First-principles data

Formula  Symmetry  System  Method  Remark  Result
BeCd3S2Se2  R3m  +1% biaxial strain in the (10-10) plane  HSE  -  calculated smallest direct gap 1.713 eV
MgAg2Al2  C2/m  +2.4% biaxial strain in the (001) plane  HSE  without LO-TO splitting  ω_max(Γ) 296 cm-1
SrRuZn  P-6m2  -  PET-OMat-S (machine-learned potential)  -  formation enthalpy 0.2 eV per atom
InGaAlP3  Pmm2  -  GFN1-xTB (tight binding)  -  mean atomic volume 23 Å^3/atom
Pb3GeSn2S2Se4  Amm2  -  SevenNet-0 (machine-learned potential)  -  mean atomic volume 28 Å^3/atom
Ba2ScO3  Immm  +0.75% uniaxial strain along [001]  rev-vdW-DF2  -  mean density of states in a window of roughly ±0.2 eV centred on E_F 0.129 states/eV per atom; strain-induced change in total energy 0.451 meV/atom; uniaxial tensile stress (negative in compression) 0.933 GPa
Sr4SnTe5  I4/mmm  -  r²SCAN  -  mean atomic volume 37 Å^3/atom
CsY2TlTe4  P-6m2  -  LDA  without LO-TO splitting  ω_max(Γ) 196 cm-1